RPA@r²SCAN run on 1T-SnSe2 (P-3m1) (remark: doubtful: it includes the strain energy of another functional's geometry) finished: formation energy = -0.4 eV/atom [measured: formation enthalpy = -124.7 kJ/mol (298 K)]
PET-MAD-S 1.6 (machine-learned potential) run on SnSiGeO6 (P1), (010) biaxial strain, ε = +2.4% finished: volume = 15 Å³/atom
r²SCAN run on WTi2SiC4 (P3m1) finished: volume = 12 Å³/atom
PET-OMAD-S (machine-learned potential) run on CdMg5S5Se (P3m1) finished: lowest optical phonon at the zone centre (negative if imaginary) = 31.37 cm⁻¹
MACE-MPA-0 (machine-learned potential) run on FePt6Ag (P4/mmm) (remark: without LO-TO splitting) finished: highest zone-center phonon = 193 cm-1
r²SCAN run on NaSrRhF6 (P312), (0001) biaxial strain, ε = +2.4% finished: energy relative to the unstrained cell = 2.905 meV/atom, mean in-plane stress, positive in tension = 1.416 GPa
PBEsol+DMFT run on ZrRuSi (P-62m) finished: largest lasting moment of a d shell in the paramagnet = 0.093 μB, largest instantaneous moment of a d shell = 1.482 μB, mass enhancement of the quasiparticles = 1.080
rev-vdW-DF2 run on Bi2Te3 (P-3m1), (0001) biaxial strain, ε = +2% finished: electron effective mass = 0.10 m_e [measured: unstrained Bi2Te3 (tetradymite, R-3m): electron mass = 0.58 m_e (density-of-states)]